HSE gives GaMoO4F [#129] (under 8 GPa pressure) a wavenumber of the lowest-lying optical phonon at the Brillouin zone centre (negative if imaginary) of -120.1 1/cm.
GGA-PBEsol predicts that YRhPtPd [Pmmm] (remark: without LO-TO splitting) has a top zone-centre optical mode of 208 1/cm.
MS0 gives WNi3In2 [#123] an atomic volume of 14 Å3/atom.
vdW-DF2 predicts that La6SbAs3Se2 [#5] has an atomic volume of 33 Å3/atom.
GGA-PBEsol gives GaAl2N3 [#186] (ε_biax = -0.5% in the (0001) plane) a strain energy of 0.808 meV atom⁻¹ and an average in-plane normal stress (+ tensile, − compressive) of -2.289 GPa.
HSE predicts that TiMo2Si2C5 [#160] (ε_biax = +2% in the (0001) plane) has a computed band gap of 0.0 eV.
MACE-MPA-0 (machine-learned potential) gives Ba2SrS3 [Immm] a wavenumber of the lowest-lying optical phonon at the Brillouin zone centre (negative if imaginary) of 75.86 1/cm.
GGA-PBEsol gives LuCoPO [#129] a wavenumber of the lowest-lying optical phonon at the Brillouin zone centre (negative if imaginary) of 71.29 1/cm.
HISS gives NbWAlCu [#25] a density of electronic states g(E) within roughly 0.2 eV on either side of the Fermi level of 0.416 states/eV per atom and a mean Fermi velocity ⟨vF⟩ of 4.209 10⁵ m/s.
N12 predicts that CsRbLu2O4 [P-6m2] has a me* of 0.51 m_e.
rMS-RPBEl gives ZrTaFe2 [#123] an atomic volume of 15 Å3/atom.
WC gives MgHg2SSe2 [P3m1] a density of electronic states g(E) within roughly 0.2 eV on either side of the Fermi level of 0.418 states/eV per atom.
HSEsol predicts that Ag2SbS3 [#44] (remark: doubtful: it relaxed to a cell whose proportions differ from the given one's by over 8%; without LO-TO splitting) has a top zone-centre optical mode of 365 1/cm.
MACE-MPA-0 (machine-learned potential) predicts that AuCuHgSnS4 [#82] (remark: without LO-TO splitting) has a top zone-centre optical mode of 296 1/cm.
r²SCAN gives MoSi2-type Au2Al [I4/mmm] (+0.5% biaxial strain in the (001) plane) an out-of-plane strain normal to (001) of -0.598 %.
SG4 gives Ga2Al2P3Sb [#5] a wavenumber of the lowest-lying optical phonon at the Brillouin zone centre (negative if imaginary) of 82.38 1/cm.
BEEF-vdW predicts that MoCu2 [#139] has a stiffness matrix element C13 of 139.9 GPa, a stiffness matrix element C33 of 185.6 GPa, a stiffness matrix element C44 of 104.2 GPa, a Poisson's ratio (Voigt–Reuss–Hill average) of 0.338, a polycrystalline longitudinal elastic wave velocity vl of 5.149 km s⁻¹ and an isotropic aggregate VS of 2.550 km s⁻¹.
GGA-PBEsol gives Pb2ZrTiO6 [Cm] (-1.5% biaxial strain in the (010) plane) a wavenumber of the lowest-lying optical phonon at the Brillouin zone centre (negative if imaginary) of 26.94 1/cm.
r2SCAN+rVV10 gives YSI [#166] a computed minimum direct band gap of 3.082 eV.
HSE predicts that ZrTiSi [#139] has a density of electronic states g(E) within roughly 0.2 eV on either side of the Fermi level of 0.736 states/eV per atom.
WC gives Mg4TaVAs6 [#8] a me* of 0.77 m_e.
GGA-PBEsol predicts that Lu4Pd3PtP4 [Fmm2] has a polycrystalline longitudinal elastic wave velocity vl of 4.335 km s⁻¹, an isotropic aggregate VS of 2.145 km s⁻¹ and a ΘD (elastic) of 275.7 K.
HSE06+D3(BJ) gives GaAlTeS [#156] a computed band gap of 1.6 eV.
SevenNet-0 (machine-learned potential) predicts that Ba2LaRuO6 [R-3] (-0.75% biaxial strain in the (0001) plane) (remark: not the ground state) has a strain energy of 0.863 meV atom⁻¹ and an average in-plane normal stress (+ tensile, − compressive) of -1.121 GPa.
r²SCAN predicts that SrCaZn2Si2 [#164] has an enthalpy of formation of -0.5 eV/atom.
GGA-PBEsol gives Sc2CS [#122] (remark: doubtful) a total (electronic + ionic) dielectric constant of 47.
r²SCAN gives tetragonal silicon(IV) sulfide [#122] (applied [110]–[001] shear of +1.12%) a computed minimum direct band gap of 3.697 eV.
SevenNet-0 (machine-learned potential) gives Mn2Fe2Ni [#107] (+1% [001] uniaxial strain) (remark: without LO-TO splitting) a top zone-centre optical mode of 409 1/cm.
GGA-PBEsol gives BaNiRhP2 [#119] (remark: without LO-TO splitting) a top zone-centre optical mode of 366 1/cm.
GGA-PBEsol predicts that V6IrGa [#200] has a wavenumber of the lowest-lying optical phonon at the Brillouin zone centre (negative if imaginary) of 137.5 1/cm, a λ of 0.695 and an electron mean free path λ (300 K) of 2.081 nm.
HSE predicts that CaNi4SiP2 [#123] has an enthalpy of formation of -0.7 eV/atom.
vdW-DF predicts that La2Cu2GeGa [P-6m2] (remark: doubtful: it includes the strain energy of another functional's geometry) has an enthalpy of formation of -0.5 eV/atom.